CrRbO3Cl (001) (space group P21/c), O-terminated, with O beneath; r²SCAN; energy of occupied surface states above the valence band maximum 0.12 eV; half the trace of the surface stress tensor (tensile positive) 0.1 N/m
LuAsO4 (space group I41/amd), (100) surface, ending in O over LuAsO2; r²SCAN; energy of occupied surface states above the valence band maximum 0.48 eV; half the trace of the surface stress tensor (tensile positive) 1.8 N/m
In2Si2O7 (space group C2/m), (010) surface, ending in In over 2 O; r²SCAN; energy of occupied surface states above the valence band maximum 0.42 eV; unoccupied surface-state position below the conduction band edge 0.27 eV; half the trace of the surface stress tensor (tensile positive) 1.4 N/m
Rb2Cu2TiS4 (space group P42/mcm), (101) surface, ending in S over S; r²SCAN; energy of occupied surface states above the valence band maximum 0.69 eV; unoccupied surface-state position below the conduction band edge 0.77 eV; half the trace of the surface stress tensor (tensile positive) 0.0 N/m
CsSbP2O8 (10-10) (space group P-3), terminated by O (out of PO2), with PO (out of PO2) and O beneath; r²SCAN; energy of occupied surface states above the valence band maximum 0.26 eV; unoccupied surface-state position below the conduction band edge 0.36 eV; half the trace of the surface stress tensor (tensile positive) 0.9 N/m
K2BeF4 (space group Pnma), (001) surface, ending in K over 2 F; r²SCAN; energy of occupied surface states above the valence band maximum 0.15 eV; half the trace of the surface stress tensor (tensile positive) 0.1 N/m
RbLi6B2O6F (031) (space group Pnma), terminated by 0.5 F (out of Li2B2O2F), with half a layer of Rb, 0.5 Li (out of 2 Li), 1.5 Li (out of 2 Li), half a layer of Rb, O, LiO, O, Li2B2O2F0.5 (out of Li2B2O2F) and LiO beneath; r²SCAN; energy of occupied surface states above the valence band maximum 0.74 eV; unoccupied surface-state position below the conduction band edge 0.85 eV; half the trace of the surface stress tensor (tensile positive) 0.0 N/m
SnAl2Te (001) (space group I-42d), terminated by half a layer of Al, with SnTe beneath; r2SCAN+rVV10; energy of occupied surface states above the valence band maximum 0.24 eV; unoccupied surface-state position below the conduction band edge 0.44 eV; half the trace of the surface stress tensor (tensile positive) 0.4 N/m